DFT results

1. (0001)-oriented Nb4Al2C3 surface [P6_3/mmc]: the study of adsorption in HSE06+D4 (starting from r²SCAN's structures) adsorption energy of hydrogen from HSE06 with the D4 dispersion correction -0.61 eV
2. PbZn8Ge3O16 [P2]: DFT-r2SCAN net magnetic moment μ 0.00 μB/atom
3. hexagonal BaTcO3: DFT-r2SCAN largest atomic magnetic moment 1.46 μ_B, net magnetization 0.00 T, energy of the lowest non-ferromagnetic order relative to the ferromagnetic state -307 meV per magnetic atom
4. CsSr3Mg7Al9N16 [P1]: DFT-r2SCAN shear elastic modulus 87 GPa, Young's modulus E 216 GPa
5. NiTeO3 [P6_3]: r²SCANh computed energy gap 4.20 eV
6. LiCaLu31O46 [P1]: DFT-r2SCAN compression modulus 151 GPa
7. Pt3Si [C2/m], (20-1) surface: DFT-r2SCAN electron work function 5.45 eV
8. Ba4CaPt2In [I4/mcm]: DFT-r2SCAN volume per atom 36.9 A^3/atom